1. 4H-SiC, Ti–N defect pair (Ti$_\text{Si}$–N$_\text{i}$), 4H polytype, charge -1, on the Si site with 4 C at 1.88 to 1.89 Å and the C site with 4 Si at 1.88 to 1.90 Å, atom: C with 1 N at 1.38 Å, 2 Si at 1.79 Å and 1 Ti at 2.06 Å, 1.4 Å from the defect: DFT (r2SCAN) ground-state q$_{Bader}$(C) -1.31 e, change in C Bader charge relative to the perfect crystal 1.42 e
2. clean C54 TiSi$_2$(001) surface, C atom (bonded to 3 H and C; one of 8 alike) of intact adsorbed Ta(NtBu)(NEt2)3, coverage 0.64 per nm²: r2SCAN on r2SCAN+rVV10 geometries (remark: the thin slab distorts; the surface is metastable, as it has a lower form; partly dissociated, with a bond stretched by over 18%; at best metastable, as a reacted form is lower; a bond of the surface opens) ground-state partial charge on C from Bader analysis -0.04 e, range of initial-state C 1s core-level shifts among like atoms (max − min) 0.52 eV
3. bare InAs(110), C atom (in C2H5; bonded to 2 H and C, and to In of the surface) of the adsorbed product of the step ZnEt2 → ZnEt* + Et*, coverage 0.64 per nm²: r2SCAN on r2SCAN+rVV10 geometries (remark: the product may have lower forms) ground-state partial charge on C from Bader analysis -0.25 e, Bader charge on core-ionised C, counting the hole's positive charge -1.15 e, number of electrons gained by the adsorbate on core-hole formation from Bader analysis, which overestimates the charge transfer 0.45
4. uncovered (111) face of platinum, C atom (in C12H9Co2O6; bonded to 3 H and C; one of 3 alike) of reacted dicobalt hexacarbonyl tert-butylacetylene (split into C12H9Co2O6 (on Pt) and H (on Pt)), coverage 0.94 per nm²: r2SCAN on r2SCAN+rVV10 geometries (remark: other products may be lower) ground-state partial charge on C from Bader analysis -0.03 e, range of initial-state C 1s core-level shifts among like atoms (max − min) 0.17 eV
5. Si(100)-(2×1) with the dangling bond of every dimer atom saturated by one F, C atom (bonded to H, 2 C and Hf; one of 5 alike) of intact adsorbed HfCp(NMe2)3, coverage 0.85 per nm²: r2SCAN on r2SCAN+rVV10 geometries (remark: partly dissociated, with a bond stretched by over 18%; at best metastable, as a reacted form is lower) ground-state partial charge on C from Bader analysis -0.17 e, Bader charge on core-ionised C, counting the hole's positive charge -1.26 e, number of electrons gained by the adsorbate on core-hole formation from Bader analysis, which overestimates the charge transfer 0.11, range of initial-state C 1s core-level shifts among like atoms (max − min) 0.18 eV
6. hydroxylated ($\bar{1}$11) face of monoclinic-phase ZrO$_2$ bearing 4.5 bridging OH groups per square nanometer, C atom (bonded to 2 H, C and P) of intact adsorbed BuPO3H2, coverage 0.75 per nm²: r2SCAN on r2SCAN+rVV10 geometries (remark: at best metastable, as a reacted form is lower) ground-state partial charge on C from Bader analysis -0.62 e, Bader charge on core-ionised C, counting the hole's positive charge -1.39 e, number of electrons gained by the adsorbate on core-hole formation from Bader analysis, which overestimates the charge transfer 0.11
7. uncovered (110) face of molybdenum, C atom (bonded to H and 2 C, and to Mo of the surface; C-C 1.43 to 1.45 Å, C-surface Mo 2.20 Å; one of 2 alike) of intact adsorbed SiPh(OMe)3, coverage 0.65 per nm²: r2SCAN on r2SCAN+rVV10 geometries ground-state partial charge on C from Bader analysis -0.15 e, Bader charge on core-ionised C, counting the hole's positive charge -1.27 e, number of electrons gained by the adsorbate on core-hole formation from Bader analysis, which overestimates the charge transfer 0.86
8. 1 ML H(fcc)/Ru(0001), C atom (bonded to 2 H, C and Si) of intact adsorbed (3-aminopropyl)triethoxysilane, coverage 0.63 per nm²: r2SCAN on r2SCAN+rVV10 geometries (remark: at best metastable, as a reacted form is lower; the hole is probably overscreened in this small cell) Bader charge on core-ionised C, counting the hole's positive charge -1.36 e, number of electrons gained by the adsorbate on core-hole formation from Bader analysis, which overestimates the charge transfer 0.24
9. pristine RuAl (110) facet, C atom (bonded to H, C and 2 Co, and to Al of the surface) of intact adsorbed dicobalt hexacarbonyl tert-butylacetylene, coverage 1.00 per nm²: r2SCAN on r2SCAN+rVV10 geometries (remark: partly dissociated, with a bond stretched by over 18%; at best metastable, as a reacted form is lower) ground-state partial charge on C from Bader analysis -0.70 e, Bader charge on core-ionised C, counting the hole's positive charge -1.37 e, number of electrons gained by the adsorbate on core-hole formation from Bader analysis, which overestimates the charge transfer 0.92
10. hydroxylated (0001) surface of α-Al$_2$O$_3$ with a bridging OH density of 15.3 nm⁻², C atom (bonded to 2 H, O and C; one of 5 alike) of intact adsorbed Ta(OEt)5, coverage 0.73 per nm²: r2SCAN on r2SCAN+rVV10 geometries ground-state partial charge on C from Bader analysis 0.56 e, Bader charge on core-ionised C, counting the hole's positive charge -0.57 e, number of electrons gained by the adsorbate on core-hole formation from Bader analysis, which overestimates the charge transfer 0.09, range of initial-state C 1s core-level shifts among like atoms (max − min) 0.43 eV
11. bare, distorted (100) surface of cubic TaN, C atom (bonded to 3 H and Ga) of intact adsorbed GaMe3, coverage 0.65 per nm²: r2SCAN on r2SCAN+rVV10 geometries (remark: the thin slab distorts; the surface is metastable, as it has a lower form) ground-state partial charge on C from Bader analysis -0.38 e, Bader charge on core-ionised C, counting the hole's positive charge -1.23 e, number of electrons gained by the adsorbate on core-hole formation from Bader analysis, which overestimates the charge transfer 0.40
12. bare W(110), C atom (bonded to 2 H and 2 C; C-C 1.52 Å) of intact adsorbed BuNH2, coverage 0.88 per nm²: r2SCAN on r2SCAN+rVV10 geometries ground-state partial charge on C from Bader analysis 0.02 e, Bader charge on core-ionised C, counting the hole's positive charge -1.08 e, number of electrons gained by the adsorbate on core-hole formation from Bader analysis, which overestimates the charge transfer 0.33
13. uncovered (111) face of iridium, C atom (bonded to O and Co, and to Ir of the surface; one of 4 alike) of intact adsorbed dicobalt hexacarbonyl tert-butylacetylene, coverage 0.63 per nm²: r2SCAN on r2SCAN+rVV10 geometries (remark: partly dissociated, with a bond stretched by over 18%; at best metastable, as a reacted form is lower) ground-state partial charge on C from Bader analysis 0.84 e, Bader charge on core-ionised C, counting the hole's positive charge 0.16 e, number of electrons gained by the adsorbate on core-hole formation from Bader analysis, which overestimates the charge transfer 1.04, range of initial-state C 1s core-level shifts among like atoms (max − min) 0.24 eV
14. bare zinc-blende ZnS(110), C atom (bonded to 2 O and C) of intact adsorbed acetic acid, coverage 0.82 per nm²: r2SCAN on r2SCAN+rVV10 geometries ground-state partial charge on C from Bader analysis 1.62 e
15. bare diamond(100), with symmetric dimers (2×1), C atom (bonded to 2 O and C, and to C of the surface) of intact adsorbed acetic acid, coverage 0.99 per nm²: r2SCAN on r2SCAN+rVV10 geometries (remark: a lower magnetic state wasn't used; at best metastable, as a reacted form is lower) ground-state partial charge on C from Bader analysis 1.00 e, Bader charge on core-ionised C, counting the hole's positive charge -0.02 e, number of electrons gained by the adsorbate on core-hole formation from Bader analysis, which overestimates the charge transfer 0.64
16. bare (100)-oriented germanium surface with asymmetric dimers in a primitive (2×2) pattern, C atom (in C4H10Ga; bonded to 2 H, C and Ga; one of 2 alike) of reacted GaEt3 (split into C4H10Ga (on Ge) and C2H5 (on Ge)), coverage 0.78 per nm²: r2SCAN on r2SCAN+rVV10 geometries (remark: other products may be lower) ground-state partial charge on C from Bader analysis -0.32 e, Bader charge on core-ionised C, counting the hole's positive charge -1.17 e, number of electrons gained by the adsorbate on core-hole formation from Bader analysis, which overestimates the charge transfer 0.30, range of initial-state C 1s core-level shifts among like atoms (max − min) 0.08 eV